| Crystal | Space group | Case | Method | Remark | Substitution energy [eV] |
|---|---|---|---|---|---|
| cubic TiKRbCl6 | F-43m | substitutional vanadium impurity at the Ti site, 1 out of 4 | SevenNet-0 (machine-learned potential) | - | 2.19 |
| tetragonal ordered Sn0.5Ge0.5O2 | P-42_1m | substitutional Al impurity at the Sn site, 1 out of 4 | DFT (PBEsol) | doubtful | -1.57 |
| rhombohedral ordered YSc0.5Al0.5N2 | R-3m | substitutional C impurity at the N site (next to 3 Al and 3 Y), 1 out of 16 | DFT (PBE) | - | 3.35 |
| orthorhombic Hf4C3N | Cmmm | substitutional S impurity at the N site, 1 out of 4 | PET-OMat-S (machine-learned potential) | - | 1.91 |
| hexagonal MoTiS4 | P-6m2 | substitutional Sb impurity at the S site (next to 3 Mo), 1 out of 16 | r2SCAN+D3(BJ) | - | 2.34 |
| trigonal Y3C2I | P-3m1 | substitutional P impurity at the C site, 1 out of 8 | PW91 | - | -2.10 |
| hexagonal copper indium sulfide | P6_3/mmc | substitutional Zn impurity at the In site, 1 out of 8 | DFT (PBE) | doubtful: it includes the strain energy of another functional's geometry | 0.94 |
| rhombohedral ordered InAl0.5Ga0.5S3 | R3 | substitutional Cd impurity at the In site (site 1 of 2), 1 out of 6 | DFT (PBEsol) | - | 1.32 |
| monoclinic Rh2Ru5 | C2/m | substitutional Ir impurity at the Rh site, 1 out of 10 | DFT (PBEsol) | - | -0.13 |
| trigonal ordered Sn0.125Ge0.625Si0.25 | P3m1 | substitutional As impurity at the Sn site, 1 out of 4 | r2SCAN meta-GGA | - | 0.14 |
| Ti2HfCN2 | Imm2 | Pb substituting for Ti (site 2 of 2), 1 in 10 | r2SCAN+rVV10 | doubtful: it includes the strain energy of another functional's geometry | 8.33 |
| trigonal MoTiS2Se2 | P3m1 | substitutional P impurity at the Se site (next to 3 Ti), 1 out of 8 | r2SCAN+D3(BJ) | - | 1.95 |
| trigonal ordered Sn0.375Si0.625 | P3m1 | substitutional P impurity at the Si site (site 4 of 5), 1 out of 20 | DFT (PBEsol) | - | -0.14 |
| Ga4TeSe3 | P3m1 | As substituting for Se (site 1 of 3), under +2.4% of biaxial strain in the (0001) plane, 1 in 12 | r2SCAN+rVV10 | doubtful: it includes the strain energy of another functional's geometry | 1.19 |
| trigonal ordered HgS0.5Se0.5 | P3m1 | substitutional Sb impurity at the Se site (site 2 of 3), 1 out of 9 | PET-OMat-S (machine-learned potential) | - | 1.20 |
| rhombohedral Zr2Hf2CN3 | R3m | substitutional S impurity at the N site (next to 6 Zr), 1 out of 12 | optB88-vdW | doubtful: it includes the strain energy of another functional's geometry | 1.93 |
| trigonal MoHf2SiC4 | P3m1 | substitutional Ti impurity at the Hf site (site 1 of 2), 1 out of 8 | PET-OMat-S (machine-learned potential) | doubtful: it relaxed to a cell whose proportions differ from the given one's by over 8% | 0.01 |
| monoclinic ordered Rb0.5Na0.5HO | Pm | substitutional N impurity at the O site (6-fold site), 1 out of 12 | DFT (PBEsol) | - | 4.87 |
| rhombohedral ordered Ge1.5Si1.5N4 | R3 | substitutional C impurity at the N site (next to 2 Ge and 1 Si), 1 out of 16 | DFT (PBE) | - | 2.42 |
| orthorhombic lanthanum dititanate | Cmc2_1 | substitutional vanadium impurity at the Ti site (site 2 of 2), 1 out of 8 | AM05 | doubtful: it includes the strain energy of another functional's geometry | 2.29 |
| KAlF4 | I-4m2 | Pb substituting for K, 1 in 8 | PBEsol+D3(BJ) | doubtful: it includes the strain energy of another functional's geometry | 4.99 |
| MgZnO2 | R-3m | N substituting for O, under -1.5% of biaxial strain in the (0001) plane ({111} on the underlying cubic axes), 1 in 26 | DFT (PBEsol) | - | 5.18 |
| rhombohedral cobalt disilicide | R-3m | substitutional Pt impurity at the Co site, -1% biaxial strain in the (111) plane, 1/8 doping | PET-OMat-S (machine-learned potential) | - | 0.09 |
| trigonal AlCuNi | P3m1 | substitutional Pt impurity at the Ni site, 1 out of 9 | MACE-MPA-0 (machine-learned potential) | - | -0.79 |